Simulation summary

Within DFT-r2SCAN, a neutral Zr interstitial (Zr$_{i}$) in YZrZn intermetallic [Cmcm, no. 63] (supercell of 36 atoms) is found to have a largest shift of a host atom of 3.220 Å.
K substituting for Eu in EuAg5 [P6/mmm] (1 in 6) was studied in DFT-r2SCAN, where its density of states within about 0.4 eV of the Fermi level equals 0.911 states/eV per atom, its spin polarisation near the Fermi level equals 63.71 %, its net spin moment of the cell equals 36.49 μB and its largest spin moment on one atom equals 6.975 μB.
The (100) surface plane of Sr$_{3}$AsSb [Pmmn, no. 59] (7.1 Å thick film) was studied in HSEsol, where its electron affinity equals 3.55 eV.
The (100) surface of Ti2Al5 [C2/m] (11.3 Å film) was studied in DFT (LDA), where its work function equals 3.83 eV.